[r2SCAN] InIrSm(210) surface [Pnma, No. 62]: Ead (intact CH4, r2SCAN) = -0.24 eV
[r2SCAN] MgSb2O6 [P42/mnm], (100) surface: Ead (intact CH4, r2SCAN) = -0.11 eV
[r2SCAN] Ga6InNbNi8(110) surface [Pm-3m, No. 221]: Ead (intact CH4, r2SCAN) = -0.30 eV
[r2SCAN] Ta7V12WS38 [P3], (0001) surface: Ead (intact CH4, r2SCAN) = -0.35 eV
[r2SCAN] La2MgO6Ti(010) surface [P21/c, No. 14]: Ead (intact CH4, r2SCAN) = -0.21 eV
[r2SCAN] AlLa3S7Ti(11-20) surface [P63, No. 173]: Ead (intact CH4, r2SCAN) = -0.29 eV
[r2SCAN] O5SiSr3(101) surface [P4/ncc, No. 130]: Ead (intact CH4, r2SCAN) = -0.25 eV
[r2SCAN] Hf5O12Zn2(111) surface [P-1, No. 2]: Ead (intact CH4, r2SCAN) = -0.14 eV